interstitial Cu in organosilicate glass (SiCOH) with a CH3/Si ratio of 2/3, charge state q = 0, arithmetic mean over cells
functional: PBEsol on r²SCAN geometries
remark: not checked against measurements; the glass is a bond-switching model; charge or spin leaves the guest in some cells; a lower path may be missing
barrier for 10 Å migration out of its deepest site: 1.04 eV

the reaction IrF3* → IrF2* + F* on Ir(100)
functional: harmonic transition-state theory on rev-vdW-DF2
remark: this method missed its lab check on barriers; further bonds break past the saddle
log10(k1/s⁻¹), forward step, T = 200 °C: 9.7
log10(k1/s⁻¹), forward step, T = 300 °C: 10.4
log10(k1/s⁻¹), forward step, T = 400 °C: 10.8
log₁₀(k_−1/s⁻¹), reverse step, per site with θ = 1 for each reacting adsorbate, T = 300 °C: 4.9

TiN [Fm-3m, No. 225], open step along [11-2] on the Ti-ended (111) surface, step one layer high on the unreconstructed (153) vicinal surface (terrace width 4.5 Å), edge termination lowest in PBEsol energy at midway μ, least-coordinated atom Ti, 3-fold, N-rich by 1 atom per period relative to bulk and terrace stoichiometry
functional: GGA-PBEsol
decrease in step formation energy per step period upon structural relaxation: 645 meV
number of missing neighbors within 2.53 Å per step period, in excess of those of the terraces: 0.00
periodicity L along the step direction: 5.16 Å
step height h: 2.43 Å

a 5-atom Pd cluster on bare NiAl(110), lowest form found, unreacted with the surface
functional: RPBE
remark: the same calculation in r2SCAN+rVV10 missed its lab check; a larger cell may hold a lower, longer shape
binding energy of one atom to the rest of the adsorbed cluster, relative to an isolated adatom (positive if bound): 0.15 eV

one Se atom on free-standing graphene with a divacancy rebuilt as three pentagons and three heptagons
functional: HSE06-D3(BJ) on r²SCAN+rVV10 geometries
remark: r2SCAN+rVV10 missed the one such barrier measured; bonds of the sheet break open; partly strain, at r2SCAN+rVV10's lattice constant
saddle-point energy for passage through the sheet relative to the isolated atom: 3.23 eV

the reactant complex of the gas-phase protolysis W(OH)F5 + H2O → W(OH)2F4 + HF, singlet
functional: r²SCAN-D4//ωB97X-D3(BJ)
remark: not checked against measurements
enthalpy at 298 K with respect to the infinitely separated reactants: -48.3 kJ mol⁻¹

amorphous-phase Ga2O3, O atom (bonded to 3 Ga at 1.82 to 1.94 Å) (the lower in coupling of 2 such), pristine structure from quench run 8
functional: LAK on r²SCAN geometries
remark: such values missed their lab check; a learned potential made the glass
¹⁷O NMR quadrupolar coupling parameter C_Q: 3.93 MHz

AlInSeTe2 in a single α-In2Se3-type layer with bottom-up stacking Te, Al, Se, In, Te, polar phase with the 4-coordinated metal on the bottom, coherent switching at fixed cell from the state with the 4-fold metal below and 6-fold above, s: path length over all atoms
functional: r²SCAN+rVV10
remark: not checked against measurements
zX,mid − (zM1 + zM2)/2 at s = 4.61 Å: -0.53 Å

hydroxylated (-111)-oriented monoclinic HfO2 surface with 2.3 × 10¹⁴ terminal and 2.3 × 10¹⁴ bridging OH per cm², band of the Si-O stretch of O bonded to three Hf and Si (mixed with the bend of OH bonded to two Hf; 2 modes per cell) at the reacting site after the step O-H* + Si2Cl6 → O-Si(SiCl3)Cl2* + HCl (SiCl3 = trichlorosilyl), slab model with a cell area of 1.3 nm²
functional: GGA-PBEsol
remark: not checked against measurements; the product may have lower forms
IR intensity per cell from the dynamic dipole normal to the surface: 31 km/mol

aqueous cleavage of the Si-O bond of Si(CH=CH2)(CH3)2-OSiH3 (a cluster model of a silylated oxide or low-k film) by OH⁻, microsolvated by 3 extra waters, 1 mol/L etchant, associative route
functional: r²SCAN-D4/SMD//B3LYP-D4
remark: this method missed its lab check
Gibbs energy of activation at 25 °C taken as the largest increase from the reactants or any preceding minimum: 62.1 kJ mol⁻¹
log10(k_Eyring/s⁻¹) per bond at 25 °C with 1 mol/L etchant: 1.9

amorphous mixed oxide of indium, gallium and zinc in the atomic proportions 3:1:2, O atom (bonded to 3 In and 1 Zn; 3.29 Å from the defect) at interstitial H (charge -1; as H on metal; nearest metals Zn at 1.6 Å, Zn at 1.8 Å, Zn at 3.0 Å, Zn at 3.6 Å and Ga at 3.7 Å)
functional: r²SCAN
remark: not checked against measurements; a learned potential made the glass; usually not the lowest form at this charge; includes a lasting rearrangement of the glass; without the cell's charged background, about 0.2 eV higher per unit of positive charge; with the core hole its sign may differ
initial-state O 1s binding energy relative to the average for oxygen in the defect-free film: -0.29 eV
initial-state chemical shift of the O 1s XPS binding energy from the same atom's defect-free value: -0.09 eV

amorphous In-Ga-Zn oxide (In:Ga:Zn = 4:1:1), In atom (with a share of the trapped electrons; neighbours O at 2.11, 2.18 and 2.20 Å; nearest metal In at 2.77 Å; 2.84 Å from the defect) at interstitial H (charge -1; as a hydroxyl; nearest metals Ga at 2.5 Å, Ga at 2.5 Å, In at 2.6 Å, In at 2.7 Å and In at 2.8 Å)
functional: LAK on r²SCAN geometries
remark: such values missed their lab check, which had only other elements; a learned potential made the glass; the structure isn't a minimum in HSE06; metals trap two of the electrons, and in HSE06 such forms are almost never as stable as charge +1
¹¹⁵In quadrupole coupling C_Q (eQV_zz/h): 297 MHz
quadrupole asymmetry parameter η: 0.47

amorphous gallium-zinc oxide (2:1 Ga:Zn), O atom (bonded to 2 Ga and 1 Zn; 2.89 Å from the defect) at interstitial H (charge +1; as a hydroxyl; nearest metals Ga at 2.5 Å, Zn at 2.6 Å, Ga at 3.2 Å, Zn at 3.3 Å and Ga at 3.3 Å)
functional: r²SCAN
remark: such values missed their lab check; a learned potential made the glass; includes a lasting rearrangement of the glass; the sign means little, as η is near 1
¹⁷O NMR quadrupolar coupling parameter C_Q: 4.85 MHz
quadrupole asymmetry parameter η: 0.96

decomposition of Si3H8* to SiH3SiHSiH3* + H* on Ru/Si-terminated RuSi(110) in the CsCl structure type, preloaded with 14.4 Si/nm², periodic surface cell of 0.97 square nanometres
functional: harmonic transition-state theory on RPBE//rev-vdW-DF2
remark: the surface itself rearranges
log₁₀(k_−1/s⁻¹), reverse step, per site with θ = 1 for each reacting adsorbate, T = 300 °C: 2.8
log10 of the reactive sticking coefficient at 300 °C: -12.7

dissociation of adsorbed CH3CH(CH3)OH into adsorbed CH3CH(CH3)O and H on PF3-precovered Mo(110) (3.6 PF3 per nm²), periodic surface cell of 1.12 square nanometres
functional: RPBE//rev-vdW-DF2
remark: any barrier to entering the layer is left out
apparent activation barrier, referenced to the gas-phase reactant: 0.42 eV

GaN, complex formed by a substitutional O impurity at the N site and a N vacancy defect (O_N–Vac_N), net spin moment: 0 μB for charge +2, 1 μB for charge +1, metastable defect configuration for charge +2
functional: HISS
remark: the pair isn't bound at some charges; from an extrapolated curve; such barriers missed their lab check, and real ones can be far lower
classical e⁻ capture barrier (CCD curve crossing, q_initial = +2): 0.04 eV

interstitial hydrogen in amorphous indium hafnium zinc oxide (In:Hf:Zn = 3:1:2), -1 charge state, H–In bond lengths 1.87 Å and 1.88 Å, shortest H···O distance 2.48 Å
functional: r²SCAN
remark: a learned potential made the glass; this method's wavenumbers just missed their lab check
harmonic ν_max of H: 1558 cm-1
q_Bader(H): -0.43 e

InGaZnO4 (amorphous, 6.9 surface OH per nm²), C atom (bonded to 3 C) of intact adsorbed Pt(MeCp)Me3, adsorption density 0.86 nm⁻²
functional: PBEsol ΔSCF on r²SCAN+rVV10 geometries
remark: not checked against measurements; one small patch, and a learned potential made the glass; the surface is metastable, as it has a lower form; partly dissociated, with a bond stretched by over 18%; a bond of the surface opens
core-level C 1s binding-energy shift (relative to C bonded to 3 C and Pt in gaseous Pt(MeCp)Me3): -1.71 eV

α-quartz SiO2(10-10) with 7.6 vicinal silanols per nm², ordered monolayer of the aminosilane C12H29NSi (O-H* + R-SiMe2(NMe2) → O-SiMe2R* + HNMe2, R = octyl), grafting density 2.55 molecules/nm², 2 per simulation cell
functional: rev-vdW-DF2
remark: this kind of calculation missed its lab check; such changes were mostly too negative
coating-induced work function change Δφ from the vacuum level shift under flat-band conditions: -1.09 eV

cubic BN, substitutional Ni impurity at the B site (Ni_B), charge +1, spin 1, about Cs symmetry, nucleus: N with 3 B at 1.53 to 1.55 Å and 1 Ni at 1.77 Å, 1.77 Å from the atom with the most spin
functional: PBEsol on HSE06 geometries
¹⁴N isotropic hyperfine coupling constant: 5.55 MHz
nitrogen-14 anisotropic hyperfine parameter (A∥ − a)/2: 6.92 MHz
¹⁴N NQCC: 0.31 MHz
∫(ρ↑ − ρ↓) dV over the atom's Voronoi cell: 0.257 electrons

Co occupying Al sites at the coincidence-lattice interface of Al3Sc(111) against N-terminated TiN(111), most compressed Al site, solute density 1/0.87 nm⁻², coincidence cell 1:4, twist 0°, ε(TiN) = -3.4%, -3.4%
functional: r²SCAN
remark: not checked against measurements; an idealized interface, with no sites tried inside the TiN
ΔE_seg from a substitutional site in bulk Al3Sc (negative = attractive): 0.27 eV

clean Ta(110) surface, C atom (in C2H4; bonded to 2 H and C, and to 2 Ta of the surface; one of 2 alike) of the adsorbed product of the step Et* → CH2=CH2* + H* (earlier: Et is adsorbed alone), adsorption density 0.81 nm⁻²
functional: PBEsol ΔSCF on r²SCAN+rVV10 geometries
remark: the product may have lower forms
C 1s binding energy (referenced to the Fermi level, calibrated to one measured line): 284.23 eV

Ge, Bi–vacancy pair (E center) (Bi_Ge–Vac_Ge), at the measured lattice, charge 0, spin 1/2, about Cs symmetry, nucleus: Ge with 3 Ge at 2.44 to 2.45 Å and 1 Bi at 2.76 Å, 4.58 Å from the atom with the most spin, mean of 2 alike
functional: r²SCAN on HSE06 geometries
remark: probably depends on the cell's size; sensitive to the k-mesh
∫(ρ↑ − ρ↓) dV over the atom's Voronoi cell: 0.035 electrons

Sn at the coherent Ir(111)/Ru(0001) interface, one solute per 0.77 nm² of interface, lattice-matched at 1:1 surface cells with a 0° twist, mismatch strain of 0.5% and 0.5% taken up by Ru
functional: GGA-PBEsol
remark: the same calculation in r2SCAN missed its lab check; an idealized interface, with no sites tried inside the Ru; the conductor would break within itself first
effect of solute on work of separation, per solute atom, Rice-Wang (positive = cohesion-enhancing, negative = embrittling), Ru-side fracture surface carrying the solute: -1.83 eV

hydrolysis of the Si–N bond in the silicon nitride cluster model Si(NH2)2(OH)-NHSiH3 by water in aqueous solution, no additional explicit waters, 1 M etchant, associative pathway
functional: LC-ωPBE-D3(BJ)/SMD//B3LYP-D4
remark: this method missed its lab check; probably overstates the barrier, as another protonated group would leave first; ωB97M-V's Si-N barriers are far below those from measured etch rates
Gibbs energy of activation at 25 °C taken as the largest increase from the reactants or any preceding minimum: 97.3 kJ mol⁻¹
lg(k/s⁻¹) per bond from Eyring theory in pure H2O at 25 °C: -4.2

NbSi2 [P6222], Cd migration by the vacancy mechanism, on Si's site, paired with a vacancy of Si
functional: RPBE on r²SCAN geometries
remark: not checked against measurements
impurity–vacancy binding energy (positive if attractive): 0.24 eV

Co substituting for Al at the Σ5 (210)[001] symmetric tilt grain boundary in CsCl-type RuAl, 2.51 solute atoms per nm²
functional: PBEsol + Landauer transport
remark: the same calculation in r2SCAN missed its lab check on pure metals' clean boundaries; the functionals differ widely on the added resistance; what a magnetic solute adds depends strongly on the functional; the functionals differ on the solute's moment; may not be converged
spin-up specific resistance: 3.60 fΩ m²
RA_↓: 3.47 fΩ m²

β-Si3N4 [P63/m], C on Si's site next to Ti on Si's site, charge -3, spin 1/2, about C1 symmetry, nucleus: Si with 4 N at 1.65 to 1.75 Å, 3.08 Å from the atom with the most spin
functional: r²SCAN on HSE06 geometries
∫(ρ↑ − ρ↓) dV over the atom's Voronoi cell: 0.005 electrons

monoclinic ZrO2 [P21/c], Sc on Zr's site next to Y on Zr's site, charge -1, spin 1/2, about C1 symmetry, nucleus: O with 3 Zr at 2.06 to 2.18 Å, 2.68 Å from the atom with the most spin
functional: r²SCAN on HSE06 geometries
remark: this charge is never the stable one
CQ(¹⁷O): 1.03 MHz
∫(ρ↑ − ρ↓) dV over the atom's Voronoi cell: 0.074 electrons

4H-SiC(000-1) surface with each topmost C atom terminated by one H atom, etch step (*Si)3CH + CH3(g) → (*Si)3C• + CH4(g) (CH3• taking H), lateral cell size: 0.98 nm²
functional: r²SCAN+rVV10
remark: on the hexagonally stacked one of this polytype's two terraces
C-H distance at the transition state (a bond that the reaction forms): 1.43 Å
scissile C–H bond length in the transition structure: 1.28 Å
lower limit of the transition-state imaginary vibrational frequency: 1309 cm-1

zinc blende Si0.5Ge0.5, complex formed by F at an interstitial site and O at an interstitial site (F_i–O_i), an ordered alloy, charge 0, spin 1/2, about Cs symmetry, nucleus: Si with 4 Ge at 2.38 to 2.40 Å, 2.38 Å from the atom with the most spin
functional: r²SCAN on HSE06 geometries
remark: this charge is never the stable one; sensitive to the k-mesh; the isotropic part lacks core polarization
isotropic HFCC of ²⁹Si: -24.9 MHz
silicon-29 dipolar hyperfine coupling constant (A∥ − A_iso)/2: -4.75 MHz

neutral complex [Mg(NO3)(OH)(H2O)4] in water, octahedral, singlet, ligand bound by 1 O; ligand, in any protonation state: nitrate
functional: B3LYP-D4/C-PCM with no outer waters
highest ν_harm: 3841 cm-1